Calculated properties

Calculations on AgCu₂SnTe₄ (I-42m) with r2SCAN+rVV10 yield a nearest neighbours (Cu–Te) of 2.55 Å, a nearest neighbours (Ag–Te) of 2.73 Å and a nearest neighbours (Sn–Te) of 2.79 Å.

With r²SCAN, we obtain for Ba₄Ag₃Te (Pm) a nearest neighbours (Ag–Ag) of 3.00 Å, a nearest neighbours (Ba–Ag) of 3.43 Å and a nearest neighbours (Ba–Te) of 3.50 Å.

Calculations on Eu₅Ta₄O₁₅ (P-3m1) with r²SCAN yield a nearest neighbours (Ta–O) of 1.87 Å and a nearest neighbours (Eu–O) of 2.48 Å.

Calculations on La₈RuIn₂ (C2/m) with r²SCAN yield a nearest neighbours (La–Ru) of 2.69 Å, a nearest neighbours (La–La) of 3.11 Å and a nearest neighbours (La–In) of 3.41 Å.

With r²SCAN, we obtain for ZrTaNb2Co2 (Fmm2) a nearest neighbours (Co–Co) of 2.55 Å, a nearest neighbours (Ta–Co) of 2.60 Å, a nearest neighbours (Nb–Co) of 2.61 Å and a nearest neighbours (Zr–Co) of 2.63 Å.

Calculations on Fe3Sn (I4/mmm) with r²SCAN yield a nearest neighbours (Fe–Fe) of 2.65 Å and a nearest neighbours (Fe–Sn) of 2.65 Å.

With r2SCAN+rVV10, we obtain for HgSe (P42/mnm) a nearest neighbours (Hg–Se) of 2.62 Å.

Calculations on K₂InAs₂ (C2/m) with r2SCAN+rVV10 yield a nearest neighbours (As–As) of 2.54 Å, a nearest neighbours (In–As) of 2.71 Å and a nearest neighbours (K–As) of 3.16 Å.

Calculations on C₁₄H₁₂CoN₂O₁₀ (P-1) with r2SCAN+rVV10 yield a nearest neighbours (H–O) of 0.98 Å, a nearest neighbours (H–C) of 1.08 Å, a nearest neighbours (C–O) of 1.24 Å, a nearest neighbours (N–C) of 1.33 Å, a nearest neighbours (C–C) of 1.38 Å and a nearest neighbours (Co–O) of 2.07 Å.

Calculations on Mo₃Cr₂MnB₄ (Amm2) with r²SCAN yield a nearest neighbours (B–B) of 1.84 Å, a nearest neighbours (Mn–B) of 2.25 Å, a nearest neighbours (Cr–B) of 2.27 Å and a nearest neighbours (Mo–B) of 2.31 Å.

With r2SCAN+rVV10, we obtain for Sr3BiP (P21/c) a nearest neighbours (Sr–P) of 2.98 Å and a nearest neighbours (Sr–Bi) of 3.36 Å.

With r²SCAN, we obtain for Ti4NbMn5 (P4/mmm) a nearest neighbours (Ti–Mn) of 2.58 Å and a nearest neighbours (Nb–Mn) of 2.63 Å.